Calculated properties

## Cu2MoSe4 (I-42m)
r²SCAN+rVV10 results
net magnetic moment: 0.00 μB/atom

## Cd3BeTe4 (100) surface (P-43m)
r²SCAN+rVV10 results
surface energy: 0.50 J/m2

## ThSbSe (P4/nmm)
r²SCAN+rVV10 results
formation energy: -1.46 eV/atom

## Ta3Te4 (P6_3/m)
Eliashberg theory (on r²SCAN's linear response, with PBEsol's spin-orbit correction) results
coherence length without defects in r2SCAN, with any correction for spin-orbit coupling: 75 nm
product of λ and the phonons' mean square energy in r2SCAN, with any correction for spin-orbit coupling: 88 meV²
logarithmic mean energy of the phonons that couple in r2SCAN, with any correction for spin-orbit coupling: 7.6 meV

## KTaO(P2O7) (P21/c)
an optimally tuned hybrid (PBE-based, with a spin-orbit correction) results
computed excess of the least direct gap over the band gap, by the optimally tuned hybrid: 0.04 eV

## NaLi2La7Fe2O16 (Cm)
DFT-r2SCAN results
largest atomic moment: 2.95 μB
magnetisation: 0.00 T
lead of parallel spins over the best other order: -10 meV per magnetic atom

## CuGaGeS4 (I-4)
the Wannier-Mott model (on r²SCAN's masses and permittivity) results
binding energy of the exciton by the Wannier-Mott model: 0.051 eV
radius of the exciton by the Wannier-Mott model: 19.9 Å

## HoIrSi2 (Cmcm)
r²SCAN, from the optical spectrum results
plasma energy of the free electrons: 5.24 eV

## Zr3CBi (Cmcm), gap: HSE06
an index that was given by hand results
remark: with an index that was given by hand
mask's difference in best focus between two pitches: 12.2 nm
thickness for an optical density of 3 at 193 nm: 47 nm
contrast of the mask's dense lines: 91.7 %
film's refractive index n at 193 nm: 1.14
film's extinction coefficient k at 193 nm: 2.38

## TiSn4O10 (P-42_1m), temperature: 300
Boltzmann equation in PBEsol results
mean lattice thermal conductivity at 300 K by the Boltzmann equation in PBEsol: 5.97 W/(m K)
lattice thermal conductivity in its worst direction at 300 K by the Boltzmann equation in PBEsol: 5.06 W/(m K)
ratio of the best direction's lattice thermal conductivity to the worst's at 300 K by the Boltzmann equation in PBEsol: 1.27
mean width of the phonons, as a share of their frequency, at 300 K by the Boltzmann equation in PBEsol: 3.01 %
share of the lattice thermal conductivity that is tunnelling between modes at 300 K by the Boltzmann equation in PBEsol: 15.96 %

## Mg2Ni3O5 (Immm)
r²SCAN+U results
bulk modulus: 193 GPa

## AgCdGaTe3 (Cm)
DFT-HSE06 results
lattice thermal conductivity in its best direction at 300 K by the Boltzmann equation in HSE06: 2.45 W/(m K)
rise in the lattice thermal conductivity in HSE06 at 300 K with one isotope of each element: 0.58 %

## SrGa2(SeO3)4 (P-1)
Boltzmann equation in r²SCAN results
share of the lattice thermal conductivity that is tunnelling between modes at 300 K by the Boltzmann equation in r2SCAN: 17.58 %
ratio of the best direction's lattice thermal conductivity to the worst's at 300 K by the Boltzmann equation in r2SCAN: 1.56
lattice thermal conductivity in r2SCAN at 300 K in the worst direction: 1.99 W/(m K)
mean width of the phonons, as a share of their frequency, at 300 K by the Boltzmann equation in r2SCAN: 2.47 %
mean lattice thermal conductivity at 300 K by the Boltzmann equation in r2SCAN: 2.44 W/(m K)

## Sc5Pd3 (P6_3/mcm)
DFT-r2SCAN results
formation energy: -0.69 eV/atom

## Li2SiSe3 (Cmc2_1)
Boltzmann equation in r²SCAN results
share of the lattice thermal conductivity that is tunnelling between modes at 300 K by the Boltzmann equation in r2SCAN: 3.28 %
ratio of the best direction's lattice thermal conductivity to the worst's at 300 K by the Boltzmann equation in r2SCAN: 1.48
lattice thermal conductivity in its worst direction at 300 K by the Boltzmann equation in r2SCAN: 2.74 W/(m K)
mean width of the phonons, as a share of their frequency, at 300 K by the Boltzmann equation in r2SCAN: 2.16 %
mean lattice thermal conductivity at 300 K by the Boltzmann equation in r2SCAN: 3.38 W/(m K)

## Tl2SeBr6 (101) surface (I4/m)
DFT-r2SCAN results
ionization energy: 6.82 eV

## Cu2CdSiTe2Se2 (Fmm2)
an optimally tuned hybrid with spin-orbit coupling results
computed band gap: 1.31 eV

## Ta8Al (R-3)
r²SCAN+D4 results
bulk modulus: 191 GPa

## cobalt fluoride (CoF2) (P4_2/mnm)
r²SCAN+U results
free path beyond which half of the heat is carried at 300 K by the Boltzmann equation in r2SCAN+U: 16.1 nm
share of the heat-carrying phonons' scattering that is by four-phonon collisions at 300 K by the Boltzmann equation in r2SCAN+U: 13.2 %

## BiScS3 (P21/m), temperature: 300
HSE06+D3 results
lattice thermal conductivity in its best direction at 300 K by the Boltzmann equation in HSE06: 8.01 W/(m K)
mean lattice thermal conductivity with one isotope of each element at 300 K by the Boltzmann equation in HSE06: 5.26 W/(m K)
share of the heat-carrying phonons' scattering that is by four-phonon collisions at 300 K by the Boltzmann equation in HSE06: 3.9 %
free path beyond which half of the heat is carried at 300 K by the Boltzmann equation in HSE06: 88.9 nm
lattice thermal conductivity along a at 300 K by the Boltzmann equation in HSE06: 5.94 W/(m K)
lattice thermal conductivity along b at 300 K by the Boltzmann equation in HSE06: 8.01 W/(m K)

## Ca4CoNi2C5 (C2/m)
r²SCAN+rVV10 results
largest atomic moment: 1.44 μB
magnetisation: 0.00 T
lead of parallel spins over the best other order: -155 meV per magnetic atom

## K2Pd3S4 (Fddd)
r²SCAN+rVV10 results
computed band gap: 1.32 eV

## SrZrO3 (Pnma)
DFT-HSE06 results
computed least direct gap: 5.37 eV
computed band gap with spin-orbit coupling: 5.34 eV

## NiCr2Te4 (Fd-3m)
DFT-r2SCAN results
bulk modulus: 59 GPa